Calculated properties

vdW-DF3-opt2 gives the (110) surface of SrPbSe2 [P4/mmm] (thickness t = 12.3 Å) a calculated direct band gap of 1.366 eV.

HISS+SOC gives the (110) surface of Cs2SiH6 [Fm-3m] (8.9 Å film) a calculated direct band gap of 3.690 eV.

r2SCAN+rVV10 gives the (100) surface of BPSe4 [I-4] (thickness t = 5.6 Å) a calculated direct band gap of 1.774 eV.

hybrid DFT (HSE06) predicts that a (11-20)-oriented film of FrLuSe2 (thickness ≈ 8 Å, indices referred to the ordered cell, Cs substituted for the outermost Fr) has a calculated direct band gap of 2.929 eV.

hybrid DFT (HSE06) gives the (100) surface of ordered CdS0.6Se0.4 [Imm2] (thickness t = 8.4 Å) a calculated direct band gap of 2.467 eV.

DFT-PBEsol gives the (11-20) surface of YAgSe2 [P-3m1] (thickness t = 4.0 Å) a calculated direct band gap of 1.312 eV.

HSE12s predicts that the (100) surface of RbNa2SbO4 [I-42m] (thickness t = 11.9 Å) has a calculated direct band gap of 4.488 eV.

LAK predicts that the (110) surface of KNa2P [Fm-3m] (12.7 Å film) has a calculated direct band gap of 0.800 eV.

SCAN+rVV10 gives the (11-20) surface of MgAs2O6 [P-31m] (thickness t = 9.6 Å) a calculated direct band gap of 2.721 eV.

LAK gives the (010) surface of PbSnSTe [P21/m] (6.5 Å film) a calculated direct band gap of 0.751 eV.

hybrid DFT (HSE06) gives the (100) surface of Ba2Ca2SbBiS [I4mm] (thickness t = 5.2 Å) a calculated direct band gap of 1.649 eV.

DFT (r2SCAN) predicts that the (010) surface of Ga2PSb [Cm] (8.2 Å film) has a calculated direct band gap of 1.571 eV.

hybrid DFT (HSE06) gives the (10-10) surface of Al3PAs2 [P63mc] (3.4 Å film) a calculated direct band gap of 3.401 eV.

DFT (LDA) predicts that the (010) surface of Li2BrI [Cm] (4.3 Å film) has a calculated direct band gap of 5.115 eV.

HISS predicts that a sheet of In2Te3 [C2/m] (2 layers) has a calculated direct band gap of 1.663 eV. Experimentally, bulk In2Te3 (F-43m) has a smallest direct gap of 1.14 eV (298 K).

hybrid DFT (HSE06) gives the (001) surface of Ca2CdO3 [Immm] (thickness t = 10.0 Å) a calculated direct band gap of 2.579 eV.

hybrid DFT (HSE06) predicts that the (001) surface of Cu2HfSSe2 [C2/m] (thickness t = 13.3 Å) has a calculated direct band gap of 1.442 eV.

hybrid DFT (HSE06) gives RbSr2TaO5 [Immm] a calculated direct band gap of 5.048 eV.

HISS predicts that the (110) surface of Al2CS [I-42d] (thickness t = 7.1 Å) has a calculated direct band gap of 2.747 eV.

HSE06+D3(BJ) gives RhSbS3 [P21/m] a calculated direct band gap of 1.113 eV.

hybrid DFT (HSE06) gives CsTiO6I [P312] a calculated direct band gap of 3.808 eV.

hybrid DFT (HSE06) gives the (010) surface of ordered Ga0.6Al0.4As0.6Sb0.4 [Cm] (thickness t = 6.2 Å) a calculated direct band gap of 1.092 eV.

hybrid DFT (HSE06) gives the (100) surface of ordered Cd0.8Hg0.2S0.8Te0.2 [Imm2] (thickness t = 8.5 Å) a calculated direct band gap of 1.636 eV.

DFT-PBEsol gives the (10-10) surface of Cd5ZnS2Se4 [P31m] (thickness t = 18.9 Å) a calculated direct band gap of 1.199 eV.

DFT (LDA) gives the (11-20) surface of LaCuS2 [P3m1] (10.1 Å film) a calculated direct band gap of 1.585 eV.

DFT (r2SCAN) gives the (010) surface of Bi2S2Se [Immm] (5.5 Å film) a calculated direct band gap of 1.697 eV.

HSE12+SOC gives the (110) surface of Al2AsBi [I-42d] (thickness t = 4.3 Å) a calculated direct band gap of 2.278 eV.

hybrid DFT (HSE06) predicts that Sr3As2 [Immm] has a calculated direct band gap of 0.816 eV.

r2SCAN+rVV10 gives a sheet of SnSe [P21/m] (2 layers) (remark: doubtful: the cells may differ in a second way, such as a distortion that only some of them made, so their differences needn't come from the stated change) a calculated direct band gap of 1.478 eV. Measurements on bulk SnSe (orthorhombic, Pnma) find a smallest direct gap of 1.2 eV (300 K).

hybrid DFT (HSE06) predicts that the (010) surface of ordered Mg0.5Hg0.5S [Pna21] (thickness t = 4.1 Å) has a calculated direct band gap of 3.370 eV.

DFT-PBEsol gives the (11-20) surface of NaLuSe2 [R-3m] (8.0 Å film) a calculated direct band gap of 2.165 eV.

HISS gives the (110) surface of CoPS [P21/c] (11.3 Å film) a calculated direct band gap of 0.842 eV.